Simulation summary

| compound | space group | case | theory | remark | result | expt. |
|---|---|---|---|---|---|---|
| orthorhombic Co$_2$Ti$_3$Si$_3$ | Cmcm | uniaxially strained by +1.2% along [010] | PET-OMat-S (machine-learned potential) | - | energy relative to the unstrained cell 1.008 meV/atom; uniaxial stress, positive in tension 1.976 GPa | - |
| tetragonal Pd$_2$PtAl$_5$ | I4/mmm | - | DFT-PBEsol | - | volume 14.5 Å³ per atom | - |
| monoclinic CdBH$_5$ | C2/c | -0.5% (001) biaxial strain | DFT-PBEsol | - | mean electron mass 0.54 electron masses | - |
| Fe5PdNi6 | Cmmm | -4.5% uniaxial strain along [100], other dimensions held | vdW-DF2 | - | density of states within about 0.4 eV of the Fermi level 0.998 states/eV per atom; spin polarisation near the Fermi level -21.98 %; largest spin moment on one atom 2.473 μB | - |
| LaTaN2O | Fmmm | - | SCAN | - | computed band gap 0.94 eV | LaTaN2O (phase not stated): optical gap 2.0 eV (powder, diffuse reflectance onset) |
| rhombohedral HoNaO$_2$ | R$\bar{3}$m | - | hybrid DFT (HSE06) | - | computed band gap 5.40 eV | - |
| Pb5GeSn4 | R3m | - | DFT (r2SCAN) | - | density of states within about 0.2 eV of the Fermi level 0.192 states/eV per atom | - |
| orthorhombic AlZr$_2$O$_5$ | Cmcm | - | DFT (r2SCAN) | - | volume 12.5 Å³ per atom | - |
| cubic CoCa$_8$ | Fm$\bar{3}$m | uniaxially strained by -1.5% along [110] | DFT (r2SCAN) | doubtful | density of states within about 0.2 eV of the Fermi level 0.756 states/eV per atom | - |
| orthorhombic PbTlIBr$_2$ | Cmc2$_1$ | - | optPBE-vdW | - | computed band gap 2.49 eV | - |
| monoclinic ScBiSn$_2$Se$_2$S$_3$ | Cm | - | DFT-PBEsol | - | median energy of the optical transitions 2.407 eV | - |
| orthorhombic GaAl$_3$Au$_2$Rh$_4$Mn$_2$Ti$_4$ | Fmm2 | - | hybrid DFT (HSE06) | - | computed band gap 0.00 eV | - |
| monoclinic C$_{12}$H$_{10}$Se$_2$ | P2$_1$/c | - | rVV10 | - | computed band gap 1.95 eV | - |
| tetragonal Ru$_3$NbTaCa | I4/mmm | - | DFT-PBEsol | - | lattice constant a 4.463 Å; lattice constant c 20.24 Å; density 10.17 g/cm³; mean distance to the nearest neighbour 2.707 Å | - |
| cubic neptunium monoselenide | Fm$\bar{3}$m | - | hybrid DFT (HSE06) | - | volume 24.5 Å³ per atom | - |
| rhombohedral Pd$_3$Co$_5$ | R3m | under an applied pressure of 10 GPa | EAM (force field) | - | volume 12.1 Å³ per atom | - |